Task: estimate the r2SCAN on HSE06 geometries result for a Fe-for-Ga substitution next to an O-for-N substitution in GaN (charge +1, spin 5/2, about Cs symmetry, nucleus: Ga with 4 N at 1.94 to 1.96 Å, 3.17 Å from the atom with the most spin, mean of 2 alike) (remark: the isotropic part lacks core polarization; in a test radical the isotropic part was over 25% off the all-electron value).
Answer: isotropic ⁶⁹Ga hyperfine coupling a 5.81 MHz and axial ⁶⁹Ga hyperfine coupling b (A∥ = a + 2b) 1.15 MHz

Q: What does transition-state theory on rev-vdW-DF2//r2SCAN+rVV10 give for the reaction PH3(g) → PH2* + H* (dissociative adsorption; PH2 goes to the N atom and H to the In atom) at two bonded surface atoms (bare In and bare N) on bare InN(10$\bar{1}$0) (1.61 nm² simulation cell) (remark: r2SCAN+rVV10 missed its lab check on barriers)?
A: The log10 of the rate of crossing the barrier in s⁻¹ (from the gas at 1 Torr, per free site, 400 °C) is 4.4, the log10 of the rate of crossing the barrier in s⁻¹ (from the gas at 1 Torr, per free site, 550 °C) is 3.9, the log10 of the rate of crossing the barrier in s⁻¹ (from the gas at 1 Torr, per free site, 700 °C) is 3.7, the log10 of the rate constant of crossing the barrier in s⁻¹ (from the adsorbed state, 400 °C) is 6.5, the log10 of the rate constant of crossing the barrier in s⁻¹ (from the adsorbed state, 550 °C) is 7.5 and the log10 of the rate constant of crossing the barrier in s⁻¹ (from the adsorbed state, 700 °C) is 8.1.